HSE06 + SOC run on Ba2MgGa2P4 (C2/m), positive charge carriers (holes) finished: Seebeck coefficient at 300 K (doping 1e+18 per cm³) = 617 μV/K, Seebeck coefficient at 300 K (doping 1e+19 per cm³) = 419 μV/K, Seebeck coefficient at 300 K (doping 1e+20 per cm³) = 223 μV/K, Seebeck coefficient at 300 K (doping 1e+21 per cm³) = 55 μV/K
r2SCAN + SOC run on Ge3Te2Se (P-3m1), electrons (remark: The undoped crystal's own electrons and holes change the coefficient by 10 μV/K or more up to 10¹⁸ per cm³ at 300 K, up to 10¹⁹ at 600 K and up to 10²⁰ at 900 K, and the second set's often at heavier doping and lower temperature too. Those values, of which some even have their sign reversed, hang on the gap, and on giving electrons and holes the same relaxation time. r2SCAN usually makes a gap too narrow. HSE06 gives these bands a gap of 0.29 eV) finished: Seebeck coefficient at 300 K (doping 1e+18 per cm³) = -135 μV/K, Seebeck coefficient at 300 K (doping 1e+19 per cm³) = -224 μV/K, Seebeck coefficient at 300 K (doping 1e+20 per cm³) = -134 μV/K, Seebeck coefficient at 300 K (doping 1e+21 per cm³) = -73 μV/K
r2SCAN + SOC run on SrTe2F10 (C2/c), free carriers (electrons) finished: Seebeck coefficient at 300 K (doping 1e+18 per cm³) = -596 μV/K, Seebeck coefficient at 300 K (doping 1e+19 per cm³) = -398 μV/K, Seebeck coefficient at 300 K (doping 1e+20 per cm³) = -206 μV/K, Seebeck coefficient at 300 K (doping 1e+21 per cm³) = -47 μV/K
HSE06 + SOC run on La2Ta2O7F2 (C2/m), holes finished: Seebeck coefficient at 300 K (doping 1e+18 per cm³) = 685 μV/K, Seebeck coefficient at 300 K (doping 1e+19 per cm³) = 487 μV/K, Seebeck coefficient at 300 K (doping 1e+20 per cm³) = 288 μV/K, Seebeck coefficient at 300 K (doping 1e+21 per cm³) = 91 μV/K
HSE06 + SOC run on rhombohedral B4C, positive charge carriers (holes) finished: Seebeck coefficient at 300 K (doping 1e+18 per cm³) = 658 μV/K, Seebeck coefficient at 300 K (doping 1e+19 per cm³) = 460 μV/K, Seebeck coefficient at 300 K (doping 1e+20 per cm³) = 264 μV/K, Seebeck coefficient at 300 K (doping 1e+21 per cm³) = 84 μV/K
r2SCAN + SOC run on WMo2Se2S4 (P3m1), free carriers (electrons) (remark: The undoped crystal's own electrons and holes change the coefficient by 10 μV/K or more up to 10¹⁹ per cm³ at 900 K, and the second set's often at heavier doping and lower temperature too. Those values hang on the gap, and on giving electrons and holes the same relaxation time. r2SCAN usually makes a gap too narrow. HSE06 gives these bands a gap of 1.08 eV) finished: Seebeck coefficient at 300 K (doping 1e+18 per cm³) = -500 μV/K, Seebeck coefficient at 300 K (doping 1e+19 per cm³) = -301 μV/K, Seebeck coefficient at 300 K (doping 1e+20 per cm³) = -110 μV/K, Seebeck coefficient at 300 K (doping 1e+21 per cm³) = -49 μV/K
r2SCAN + SOC run on ScInSnF6 (P3m1), electrons finished: Seebeck coefficient at 300 K (doping 1e+18 per cm³) = -502 μV/K, Seebeck coefficient at 300 K (doping 1e+19 per cm³) = -308 μV/K, Seebeck coefficient at 300 K (doping 1e+20 per cm³) = -148 μV/K, Seebeck coefficient at 300 K (doping 1e+21 per cm³) = -86 μV/K
r2SCAN + SOC run on K2Ba3Cu2Sb2S10 (C2/m), free carriers (electrons) finished: Seebeck coefficient at 300 K (doping 1e+18 per cm³) = -579 μV/K, Seebeck coefficient at 300 K (doping 1e+19 per cm³) = -382 μV/K, Seebeck coefficient at 300 K (doping 1e+20 per cm³) = -194 μV/K, Seebeck coefficient at 300 K (doping 1e+21 per cm³) = -58 μV/K